With r²SCAN, we obtain for Li3SbS4 (space group #114) a formation enthalpy of -0.85 eV/atom.
With r²SCAN, we obtain for MnFeIr2 (space group #123) a net spin moment of 0.00 Bohr magnetons per atom.
With r²SCAN+rVV10, we obtain for RbMn2Be2P3 (space group #99) a net spin moment of 0.00 Bohr magnetons per atom.
With r²SCAN+U, we obtain for KTiO2 (space group #82) a theoretical density of 3.02 g/cm3 and a formation energy ΔEcp relative to the most competing phases of 107 meV atom⁻¹.